crystal  symmetry  system  method  remark  result
C6H14Cl2N2O2Zn  P-1  -  HSE06+D3(BJ)  -  computed E$_g$ (direct) 5.750 eV
CaCoNiSi$_2$  I$\bar{4}$, #82  -  DFT (PBEsol)  -  ΔH$_f$ -0.68 eV per atom
CFe$_2$RuZn  P4/mmm, #123  +1.2% uniaxial strain along [001]  WC  -  mean density of states in a window of roughly ±0.2 eV centred on E$_F$ 0.623 states/eV per atom; spin polarisation in the vicinity of the Fermi level -58.32 %; largest on-site spin moment 1.760 μ_B; E$_{strained}$ − E$_{unstrained}$ 2.128 meV atom⁻¹; uniaxial stress (+ tensile, − compressive) 5.416 GPa
AlCCoFe$_2$  P4/mmm, #123  -  DFT (r2SCAN)  doubtful  orbital magnetic moment μ$_L$ of the most magnetic species 0.036 μ_B
AlInNa$_2$Se$_4$  I$\bar{4}$, #82  -  N12-SX  -  volume per atom 28.3 Å³ per atom
Bi$_2$Sb$_2$Sc$_2$Te$_9$  Cm, #8  -  HSE06+D3(BJ)  -  computed E$_g$ 0.99 eV
Hf2S3Te  C2/m  +1% uniaxial strain along [010]  rev-vdW-DF2  -  volume per atom 24.3 Å³ per atom
Fe$_3$NiO$_6$  Cmmm, #65  -3% uniaxial strain along [001]  DFT (r2SCAN)  -  longest Fe–neighbour distance in the first coordination sphere 1.929 Å; average transverse strain 0.821 %